DFT results

[r²SCAN] Ba5ZnCd5 [Amm2]: density of states within about 0.4 eV of the Fermi level = 0.867 states/eV per atom, energy of mixing from Ba5Zn6 and Ba5Cd6 in the P-6m2 structure = 4.581 meV/atom
[rev-vdW-DF2] trigonal Zr₃TiSb₂As₂ [P3m1], zirconium-site tantalum (site 2 of 3), on 1 of 12 sublattice sites: density of states within about 0.4 eV of the Fermi level = 0.388 states/eV per atom
[GGA-PBEsol] tetragonal Ba₂Mg₄Sn₃Sb [P4̄m2] (remark: doubtful): density of states within about 0.4 eV of the Fermi level = 0.233 states/eV per atom
[BEEF-vdW] orthorhombic MnTe₂ [Cmcm], neutral manganese antisite on the tellurium site, 24-atom supercell: density of states within about 0.4 eV of the Fermi level = 0.366 states/eV per atom, spin polarisation near the Fermi level = -4.13 %, net spin moment of the cell = 3.989 μB, largest spin moment on one atom = 3.874 μB